Task: estimate the LAK on r2SCAN geometries result for a Ga atom (bonded to 4 O; 3.97 Å from the defect) at an O vacancy holding two H (charge +2; as one H on metal and a hydroxyl; the missing O was bonded to 2 In and 2 Zn; nearest metals In at 2.0 Å, In at 2.2 Å, Zn at 2.2 Å, Zn at 2.3 Å and Ga at 3.4 Å) in reduced-density amorphous InGaZnO4 (ρ = 5.24 g cm⁻³) (remark: such values missed their lab check; a learned potential made the glass).
Answer: quadrupole coupling C_Q of ⁷¹Ga 20.7 MHz